First-principles data

SevenNet-l3i5 (machine-learned potential) run on cubic Ho₃N₄Sc [Pm3̄m] (remark: not the ground state) finished: Hill-averaged shear modulus GH = 117.2 GPa, Young's modulus (Voigt–Reuss–Hill average) = 286.1 GPa, elastic constant C11 = 323.5 GPa, elastic constant C12 = 93.80 GPa, elastic constant C44 = 118.8 GPa
MACE-MPA-0 (machine-learned potential) run on ThZr2O6 [C2/m] finished: Hill-averaged shear modulus GH = 57.58 GPa, Young's modulus (Voigt–Reuss–Hill average) = 150.4 GPa, ν (Hill average) = 0.306, polycrystalline longitudinal sound velocity = 5.766 km/s, vt (polycrystal) = 3.049 km/s, Debye temperature derived from elastic moduli = 409.6 K
MACE-MPA-0 (machine-learned potential) run on D022 hafnium trialuminide finished: Hill-averaged shear modulus GH = 91.32 GPa, Young's modulus (Voigt–Reuss–Hill average) = 217.9 GPa, elastic constant C11 = 210.9 GPa, elastic constant C12 = 114.5 GPa, elastic constant C13 = 47.69 GPa, elastic constant C33 = 227.4 GPa
PET-OMat-S (machine-learned potential) run on orthorhombic Hf₂NbO₈Ti [Cmm2] finished: Hill-averaged shear modulus GH = 96.00 GPa, Young's modulus (Voigt–Reuss–Hill average) = 249.7 GPa, ν (Hill average) = 0.301, polycrystalline longitudinal sound velocity = 6.867 km/s, vt (polycrystal) = 3.666 km/s, Debye temperature derived from elastic moduli = 530.7 K
SevenNet-l3i5 (machine-learned potential) run on orthorhombic Nb₂O₈VW [Cmm2] finished: Hill-averaged shear modulus GH = 64.57 GPa, Young's modulus (Voigt–Reuss–Hill average) = 172.6 GPa, ν (Hill average) = 0.336, polycrystalline longitudinal sound velocity = 6.483 km/s, vt (polycrystal) = 3.220 km/s, Debye temperature derived from elastic moduli = 467.5 K
SevenNet-l3i5 (machine-learned potential) run on orthorhombic AlKO₆Zr₂ [Amm2] finished: Hill-averaged shear modulus GH = 23.88 GPa, Young's modulus (Voigt–Reuss–Hill average) = 63.68 GPa, ν (Hill average) = 0.333, polycrystalline longitudinal sound velocity = 5.610 km/s, vt (polycrystal) = 2.806 km/s, Debye temperature derived from elastic moduli = 352.0 K
SevenNet-0 (machine-learned potential) run on InAlO3 [R3] finished: Hill-averaged shear modulus GH = 74.62 GPa, Young's modulus (Voigt–Reuss–Hill average) = 191.1 GPa, elastic constant C11 = 304.9 GPa, elastic constant C12 = 124.7 GPa, elastic constant C13 = 63.65 GPa, elastic constant C33 = 222.5 GPa
EAM (force field) run on tetragonal Fe₂NiPt [I4/mmm] finished: Hill-averaged shear modulus GH = 45.14 GPa, Young's modulus (Voigt–Reuss–Hill average) = 124.6 GPa, elastic constant C11 = 186.9 GPa, elastic constant C12 = 164.2 GPa, elastic constant C13 = 162.4 GPa, elastic constant C33 = 213.9 GPa